{"formula": "K4Ag2AsBi", "sg": "Amm2", "xc": "DFT (PBEsol)", "formation energy [eV/atom]": -0.33}
{"formula": "Cd2SnZnO4", "sg": "Pmm2", "xc": "DFT-LDA", "formation energy [eV/atom]": -1.24}
{"formula": "Pt3PdGe2Si2", "sg": "Pm", "xc": "PET-OMat-S (machine-learned potential)", "formation energy [eV/atom]": -0.55}
{"formula": "ordered Cd0.5Hg0.5Se0.5Te0.5", "sg": "P3m1", "xc": "MACE-MPA-0+D3(BJ) (machine-learned potential)", "formation energy [eV/atom]": -0.28}
{"formula": "ZrN", "sg": "P6_3/mmc", "xc": "DFT (PBE)", "formation energy [eV/atom]": -1.70, "observed": "ZrN (cubic, Fm-3m): formation enthalpy -366 kJ/mol"}
{"formula": "LiSbS2", "sg": "C2/c", "xc": "r²SCAN+D3(BJ)", "remark": "doubtful: it includes the strain energy of another functional's geometry", "formation energy [eV/atom]": -0.86}
{"formula": "PbGeO3", "sg": "R32", "xc": "MACE-MPA-0+D3(BJ) (machine-learned potential)", "formation energy [eV/atom]": -1.42}
{"formula": "InSb", "sg": "Immm", "xc": "r2SCAN meta-GGA", "remark": "doubtful: it includes the strain energy of another functional's geometry", "formation energy [eV/atom]": -0.03, "observed": "InSb (F-43m): formation enthalpy -7.44 kcal/mol (298 K)"}
{"formula": "VReS2Se2", "case": "nanosheet", "xc": "PET-OMat-S (machine-learned potential)", "formation energy [eV/atom]": -0.66}
{"formula": "MgCuO2", "sg": "P4mm", "xc": "DFT-LDA", "remark": "doubtful", "formation energy [eV/atom]": -1.54}
{"formula": "ordered Cd0.5Zn0.5SiO3", "sg": "R3", "xc": "DFT (PBE)", "remark": "doubtful: it includes the strain energy of another functional's geometry", "formation energy [eV/atom]": -2.03}
{"formula": "K2BiNbO6", "sg": "Fm-3m", "xc": "MACE-MPA-0 (machine-learned potential)", "formation energy [eV/atom]": -1.92}
{"formula": "Ni3Pd", "sg": "P-6m2", "xc": "SCAN", "remark": "doubtful: it includes the strain energy of another functional's geometry", "formation energy [eV/atom]": 0.14}
{"formula": "Cd2ZnS2Se", "sg": "Imm2", "xc": "vdW-DF-cx", "formation energy [eV/atom]": -0.68}
{"formula": "MnFeCo6", "sg": "P4/mmm", "xc": "BLYP", "remark": "doubtful: it includes the strain energy of another functional's geometry", "formation energy [eV/atom]": 0.06}
{"formula": "RuNiAl2", "sg": "Pmn2_1", "xc": "MACE-MPA-0 (machine-learned potential)", "remark": "doubtful: it relaxed to a cell whose proportions differ from the given one's by over 8%", "formation energy [eV/atom]": -0.35}
{"formula": "HfGe2SiO8", "sg": "Pmm2", "xc": "DFT (PBE)", "remark": "doubtful: it includes the strain energy of another functional's geometry", "formation energy [eV/atom]": -2.01}
{"formula": "Ba3ReH7", "sg": "P6_3/mmc", "xc": "r2SCAN meta-GGA", "remark": "doubtful: it includes the strain energy of another functional's geometry", "formation energy [eV/atom]": -0.45}
{"formula": "LaFePtGa2", "sg": "I-4m2", "xc": "DFT (PBE)", "formation energy [eV/atom]": -0.58}
{"formula": "MgCoO2", "sg": "P2_1/m", "xc": "PBE+U", "formation energy [eV/atom]": -2.15}
{"formula": "Ag3Cu3Al2", "sg": "R-3m", "xc": "DFT (PBE)", "remark": "doubtful: it includes the strain energy of another functional's geometry", "formation energy [eV/atom]": -0.04}
{"formula": "In5Sb4Bi", "sg": "I-4m2", "xc": "r²SCAN+SOC", "remark": "doubtful: it includes the strain energy of another functional's geometry", "formation energy [eV/atom]": -0.20}
{"formula": "ScLuO3", "sg": "R32", "xc": "r2SCAN meta-GGA", "remark": "doubtful: it includes the strain energy of another functional's geometry", "formation energy [eV/atom]": -3.80}
{"formula": "ZrGeO4", "sg": "P2/c", "xc": "DFT (PBE)", "formation energy [eV/atom]": -2.40}
{"formula": "TiSe2", "case": "nanosheet", "xc": "DFT (PBEsol)", "formation energy [eV/atom]": -1.11}
{"formula": "Co5Pd", "sg": "R32", "xc": "SCAN", "remark": "doubtful: it includes the strain energy of another functional's geometry", "formation energy [eV/atom]": 0.03}
{"formula": "Ca3CTe", "sg": "Pm-3m", "xc": "DFT (PBEsol)", "formation energy [eV/atom]": -0.56}
{"formula": "Mg3Zr3Tl2", "sg": "Amm2", "xc": "DFT (PBE)", "remark": "doubtful: it includes the strain energy of another functional's geometry", "formation energy [eV/atom]": -0.01}
{"formula": "Sr3PbF8", "sg": "Pm-3m", "xc": "BLYP", "formation energy [eV/atom]": -3.67}
{"formula": "GaAl6P7", "sg": "R3m", "xc": "DFT (PBEsol)", "remark": "doubtful: it includes the strain energy of another functional's geometry", "formation energy [eV/atom]": -0.54}
{"formula": "Al2GaP2As", "sg": "Cm", "xc": "DFT (PBE)", "formation energy [eV/atom]": -0.50}
{"formula": "In5BN6", "sg": "P31m", "xc": "DFT (PBEsol)", "remark": "doubtful: it includes the strain energy of another functional's geometry", "formation energy [eV/atom]": -0.22}